{"formula": "HfO2", "sg": "Pca21", "case": "Si on Hf's site next to Y on Hf's site, in its lowest form at each charge", "xc": "r2SCAN", "remark": "not checked against measurements", "lowest of the three principal elastic dipole components, charge -1, Fermi level pinned to the VBM (positive = lattice dilation) [eV]": 8.4, "elastic dipole P_mid (intermediate eigenvalue, positive for outward expansion of the crystal), charge -1, E_F = VBM [eV]": 12.9, "highest elastic dipole principal value for the defect with charge -1, Fermi level at the top of the valence band (expansion positive) [eV]": 19.4}